PBEsol on HSE06 geometries predicts that a vacant oxygen site next to lanthanum at the hafnium position in zircon-type HfSiO₄ (charge -2, spin 1/2, about Cs symmetry, nucleus: Hf with 8 O at 2.09 to 2.35 Å, 3.54 Å from the atom with the most spin) (remark: hardly checked against measurements for such a metal; the orbital term is left out, and may be large; the isotropic part lacks core polarization) has an isotropic ¹⁷⁷Hf hyperfine coupling a of 12.7 MHz and an axial ¹⁷⁷Hf hyperfine coupling b (A∥ = a + 2b) of -0.27 MHz.
r2SCAN on HSE06 geometries gives a vacant oxygen site next to niobium at the hafnium position in monoclinic HfO₂ [#14] (charge 0, spin 1/2, on the O site with 4 Hf at a mean 2.20 Å, about C1 symmetry, nucleus: Hf with 6 O at 2.02 to 2.26 Å, 3.33 Å from the atom with the most spin) (remark: hardly checked against measurements for such a metal; the isotropic part lacks core polarization) an isotropic ¹⁷⁷Hf hyperfine coupling a of -13.3 MHz and an axial ¹⁷⁷Hf hyperfine coupling b (A∥ = a + 2b) of -1.21 MHz.